Computed values

Crystal & Symmetry & Method & Remark & Highest-frequency Γ mode without LO–TO splitting [1/cm] \\
\hline
Ag$_{2}$GaBO$_{4}$ & I$\bar{4}$, No. 82 & DFT-LDA & without LO-TO splitting & 884 \\